First-principles data

## Au$_3$In [Pmmn], (001) slab, 5.1 Å thick film
PBEsol results
mean density of states in a window of roughly ±0.2 eV centred on E$_F$: 0.370 states/eV per atom

## elpasolite cesium sodium yttrium chloride
r2SCAN results
isotropic shear modulus μ (Hill approximation): 12.93 GPa
isotropic Young's modulus in the Voigt–Reuss–Hill (VRH) scheme: 32.50 GPa
c$_{11}$: 45.26 GPa
c$_{12}$: 10.82 GPa
c$_{44}$: 10.65 GPa
ν (Hill average): 0.257

## Pd$_3$Cu$_4$ [R$\bar{3}$], Zn-on-Pd substitution, 8.33% Zn doping
PBEsol results
a: 11.00 Å
c lattice constant: 5.097 Å
mean dopant–neighbour distance over the 14 closest atoms: 2.704 Å
change in average atomic volume: -0.446 %

## Ta$_8$Nb$_3$ [C2/m], (100) slab, 7.7 Å thick film
r2SCAN results
mean density of states in a window of roughly ±0.2 eV centred on E$_F$: 1.142 states/eV per atom

## Y$_3$Sc$_2$InN$_6$ [Cmmm], (010) slab, 21.3 Å thick film
r2SCAN results
theoretical electronic band gap: 0.71 eV

## rock salt niobium carbide [Fm$\bar{3}$m], Ba-on-Nb substitution, substitution level 1/16
LDA results
mean density of states in a window of roughly ±0.4 eV centred on E$_F$: 0.376 states/eV per atom

## ScZn2 [P6/mmm], neutral Zn-on-Sc antisite, 36-atom cell
LDA results
mean density of states in a window of roughly ±0.4 eV centred on E$_F$: 0.629 states/eV per atom

## Y$_3$NiSn$_5$ [P$\bar{6}$2m], (10$\bar{1}$0) slab, 13.3 Å thick film
HSE06 results
remark: doubtful: it includes the strain energy of another functional's geometry
surface energy per unit area: 0.54 J m-2

## Mo3RbS3 [P63/m, no. 176], Mn-on-Mo substitution (MnMo), doped with 8.33% manganese
r2SCAN+rVV10 results
remark: doubtful: the moment doesn't fit the electron count, so bands are partly filled on this k-mesh
net magnetic moment of the simulation cell (spin only): 1.667 Bohr magnetons
maximum local spin moment: 2.586 Bohr magnetons

## ordered W$_{0.4}$Mo$_{0.6}$N [P$\bar{6}$m2], P-on-N substitution (site 1 of 3), 20% P doping
r2SCAN results
mean density of states in a window of roughly ±0.4 eV centred on E$_F$: 0.570 states/eV per atom

## Mo$_4$AlGeC$_2$ [P$\bar{6}$m2], neutral N interstitial defect, vs. pure elements, 32 atoms/cell
r2SCAN results
defect formation energy: -1.37 eV

## Pb$_2$RuBiO$_6$, (001) slab, film thickness ~8 Å, plane indexed on the ordered lattice, Sr replacing the outermost Pb atoms
r2SCAN results
theoretical electronic band gap: 0.72 eV